Computed values

crystal & method & remark & result \\
\hline
SnS grown at 700 °C and anion share 0.8 with Na and Sb doping concentrations of 10^20.5 and 10^20.7 cm⁻³ & our DFT code (r2SCAN) & - & log₁₀ of the hole density in cm⁻³ 20.28; acceptor ionization energy 0.00141 eV; log10 concentration at the solubility limit (at./cm³) 20.99; dopant supersaturation 0.0802 eV \\
sodium-doped SnS with a dopant concentration of 10^19.6 cm⁻³, annealed at 350 °C after growth at 500 °C, an anion share of 1 and a hydrogen partial pressure of 10^−4 bar & HSE (33% exact exchange) defect energies in mass action & hydrogen from H2 or its compound with the anion, whichever gives it the lower chemical potential & log₁₀ of the hole density in cm⁻³ 19.61; log10 of the compensating charge density in cm⁻³ 15.31; log10 concentration at the solubility limit (at./cm³) 19.77; dopant supersaturation -0.0577 eV \\
niobium-doped WS$_{2}$ with a dopant concentration of 10^15.3 cm⁻³, annealed at 650 °C after growth at 675 °C, an anion share of 0.6 and a hydrogen partial pressure of 10^−0.5 bar & VASP (PBEsol with hybrid band edges) & hydrogen from H2 or its compound with the anion, whichever gives it the lower chemical potential & log₁₀ of the hole density in cm⁻³ 15.16; acceptor ionization energy 0.186 eV; log10 concentration at the solubility limit (at./cm³) 20.22; dopant supersaturation -1.51 eV \\
aluminum-doped 4H-SiC with a doping concentration of 10^18.1 cm⁻³, annealed at 1950 °C after growth at 2100 °C, an anion share of 1 and a hydrogen pressure of 10^−4 bar & our DFT code (r2SCAN) & hydrogen from H2 or its compound with the anion, whichever gives it the lower chemical potential & log₁₀ of the hole density in cm⁻³ 17.52; log10 of the compensating charge density in cm⁻³ 13.34; log10 concentration at the solubility limit (at./cm³) 20.57; dopant supersaturation -1.84 eV \\